Simulation summary

Formula, Space group, Functional, Result
NiAs-type IrSn, -, r²SCAN, flat-surface absorptance averaged over the solar spectrum 39 %; LSPR quality factor −ε′/ε″ (λ = 633 nm) 0.51; optical reflectance for 633 nm light 58 %; visible light transmittance of a film 10 nm thick 31 %; reflectance contrast between polarisations at 633 nm 29 points; avg. imaginary dielectric constant from band-to-band transitions (800–2500 nm) 16.5
ScAu2In, Fm-3m, r²SCAN, flat-surface absorptance averaged over the solar spectrum 35 %; LSPR quality factor −ε′/ε″ (λ = 633 nm) 0.66; optical reflectance for 633 nm light 65 %; visible light transmittance of a film 10 nm thick 32 %
orthorhombic Nb2C, "Pnma, #62", r²SCAN, flat-surface absorptance averaged over the solar spectrum 44 %; LSPR quality factor −ε′/ε″ (λ = 633 nm) 0.00; optical reflectance for 633 nm light 54 %; visible light transmittance of a film 10 nm thick 20 %; reflectance contrast between polarisations at 633 nm 4 points; intermediate-to-maximum principal plasma frequency ratio 0.86
tetragonal BaAg2As2, "I4/mmm, #139", r²SCAN, flat-surface absorptance averaged over the solar spectrum 58 %; LSPR quality factor −ε′/ε″ (λ = 633 nm) 0.00; optical reflectance for 633 nm light 46 %; visible light transmittance of a film 10 nm thick 39 %; reflectance contrast between polarisations at 633 nm 25 points; intermediate-to-maximum principal plasma frequency ratio 0.78
rhombohedral Y2Zn17, "R-3m, #166", r²SCAN, flat-surface absorptance averaged over the solar spectrum 35 %; LSPR quality factor −ε′/ε″ (λ = 350 nm) 0.81; optical reflectance for 350 nm light 67 %; visible light transmittance of a film 10 nm thick 14 %; reflectance contrast between polarisations at 350 nm 0 points; intermediate-to-maximum principal plasma frequency ratio 0.95
cubic LiCaAl4, "F-43m, #216", r²SCAN, flat-surface absorptance averaged over the solar spectrum 30 %; LSPR quality factor −ε′/ε″ (λ = 633 nm) 0.82; optical reflectance for 633 nm light 68 %; visible light transmittance of a film 10 nm thick 32 %; reflectance contrast between polarisations at 633 nm 0 points; intermediate-to-maximum principal plasma frequency ratio 1
cubic LiPd2Si, "Fm-3m, #225", r²SCAN, flat-surface absorptance averaged over the solar spectrum 26 %; LSPR quality factor −ε′/ε″ (λ = 633 nm) 1.77; optical reflectance for 633 nm light 73 %; visible light transmittance of a film 10 nm thick 58 %; reflectance contrast between polarisations at 633 nm 0 points; avg. imaginary dielectric constant from band-to-band transitions (800–2500 nm) 7.1
orthorhombic LuTe3, "Cmcm, #63", r²SCAN+rVV10, flat-surface absorptance averaged over the solar spectrum 42 %; LSPR quality factor −ε′/ε″ (λ = 633 nm) 1.38; optical reflectance for 633 nm light 65 %
Li9Hg, R-3m, r²SCAN, flat-surface absorptance averaged over the solar spectrum 9 %; LSPR quality factor −ε′/ε″ (λ = 555 nm) 7.30; optical reflectance for 555 nm light 92 %; visible light transmittance of a film 10 nm thick 66 %; reflectance contrast between polarisations at 555 nm 0 points; intermediate-to-maximum principal plasma frequency ratio 1
Y2RuIn, P4/mmm, r²SCAN, flat-surface absorptance averaged over the solar spectrum 45 %; LSPR quality factor −ε′/ε″ (λ = 633 nm) 0.00; optical reflectance for 633 nm light 51 %; visible light transmittance of a film 10 nm thick 26 %; reflectance contrast between polarisations at 633 nm 6 points; intermediate-to-maximum principal plasma frequency ratio 0.78
Zr2Si, I4/mcm, r²SCAN+rVV10, flat-surface absorptance averaged over the solar spectrum 44 %; LSPR quality factor −ε′/ε″ (λ = 633 nm) 0.00; optical reflectance for 633 nm light 54 %
rhombohedral Zr4C2NH, "R-3m, #166", r²SCAN+rVV10, flat-surface absorptance averaged over the solar spectrum 50 %; LSPR quality factor −ε′/ε″ (λ = 1550 nm) 0.08; optical reflectance for 1550 nm light 61 %; reflectance contrast between polarisations at 1550 nm 4 points
tetragonal HfAu2, "I4/mmm, #139", r²SCAN, flat-surface absorptance averaged over the solar spectrum 50 %; LSPR quality factor −ε′/ε″ (λ = 633 nm) 0.00; optical reflectance for 633 nm light 42 %; visible light transmittance of a film 10 nm thick 24 %
hexagonal SrRh4Ga3Ge3, "P-6m2, #187", r²SCAN, flat-surface absorptance averaged over the solar spectrum 36 %; LSPR quality factor −ε′/ε″ (λ = 633 nm) 0.40; optical reflectance for 633 nm light 61 %; visible light transmittance of a film 10 nm thick 29 %; reflectance contrast between polarisations at 633 nm 6 points; avg. imaginary dielectric constant from band-to-band transitions (800–2500 nm) 52.1
Ti2GaN MAX phase, -, r²SCAN, flat-surface absorptance averaged over the solar spectrum 45 %; LSPR quality factor −ε′/ε″ (λ = 633 nm) 0.00; optical reflectance for 633 nm light 51 %; visible light transmittance of a film 10 nm thick 19 %; reflectance contrast between polarisations at 633 nm 6 points; intermediate-to-maximum principal plasma frequency ratio 1
PtInGa, F-43m, r²SCAN+rVV10, flat-surface absorptance averaged over the solar spectrum 24 %; intermediate-to-maximum principal plasma frequency ratio 1